Calculated properties

Task: estimate the GGA-PBEsol result for PtAgCu₂ (#123).
Answer: θD from elastic constants 289.5 K

Q: What does GGA-PBEsol give for Sr4SbTe2Cl (I4/mmm)?
A: The θD from elastic constants is 211.6 K.